Calculations on an O vacancy capturing one H in amorphous In-Ga-O (In:Ga = 1:5) with HISS (remark: a learned potential made the glass; not checked against measurements) yield a standard deviation of the per-H reaction energy for H uptake by the vacancy from H2 gas across sites, charge state +2 when empty, +1 when filled, E_F at the conduction band minimum of 0.75 eV.
With DD-PBE0, we obtain for one H trapped in an O vacancy in amorphous SnO2 (remark: a learned potential made the glass; not checked against measurements) a standard deviation of the per-H reaction energy for H uptake by the vacancy from H2 gas across sites, charge state 0 when empty, +1 when filled, E_F at the conduction band minimum of 0.87 eV and a standard deviation of the per-H reaction energy for H uptake by the vacancy from H2 gas across sites, charge state +2 when empty, +1 when filled, E_F at the conduction band minimum of 0.56 eV.
With HSE06, we obtain for an O vacancy holding one H in amorphous In-Al oxide (In:Al = 2:1) (remark: a learned potential made the glass; not checked against measurements) a standard deviation of the per-H reaction energy for H uptake by the vacancy from H2 gas across sites, charge state 0 when empty, +1 when filled, E_F at the conduction band minimum of 0.24 eV and a standard deviation of the per-H reaction energy for H uptake by the vacancy from H2 gas across sites, charge state +2 when empty, +1 when filled, E_F at the conduction band minimum of 0.47 eV.